DFT results

zincblende gallium monoarsenide, B_Ga-As_Ga pair, charge +1, spin 1/2, about Cs symmetry, nucleus: As with 1 B at 2.13 Å, 2 Ga at 2.51 Å and 1 As at 2.65 Å, with the most spin
functional: PBEsol on HSE06 geometries
⁷⁵As nuclear quadrupole coupling constant: 93.4 MHz
Voronoi spin population of the atom: 0.213 electrons

clean W(110) surface, surface W atom (bonded to 10 W, and to Cl of the adsorbate; level with the adsorbate-free surface's top heavy atom; one of 9 alike) beside reacted WOCl4 (split into ClOW (on W) and 3 × Cl (on W)), coverage 0.88 per nm²
functional: r²SCAN on r²SCAN+rVV10 geometries
remark: other products may be lower
ground-state QTAIM charge of W: 0.10 e
Bader charge on W in the core-hole state, including the charge of the hole: -0.46 e
full span of initial-state W 4f7/2 XPS shifts within the set of like atoms (highest − lowest): 0.10 eV

reaction Ni(dmap)2* → Ni(dmap)* + dmap* on Al/Ni-terminated NiAl(110) precovered with 12.2 Al per nm², 1.64 nm² cell, dmap: 1-dimethylamino-2-propoxide
functional: RPBE//rev-vdW-DF2
remark: the saddle is mainly another motion than the bond's breaking; DFT didn't follow the whole path; further bonds break past the saddle
reaction barrier measured from the adsorbed reactant: 0.06 eV
saddle-point energy with respect to the gaseous reactant: -0.49 eV

ordered ZnSe0.25S0.75 in P-43m, no. 215, Si_Zn center, an ordered alloy
functional: r²SCAN with HSE06 band edges
zero-phonon line energy E_ZPL for capture of a hole by the defect with charge 0: 2.00 eV
d_FC (hole capture, initial charge state 0): 0.78 eV
average phonon energy for hole capture in charge state 0: 31 meV
lower bound on the HR factor for hole capture at charge 0: 25.0
classical activation energy for non-radiative capture of a hole by the defect with charge 0: 0.48 eV
spectral width of the emission at T = 300 K (h⁺ capture, initial q = 0): 0.50 eV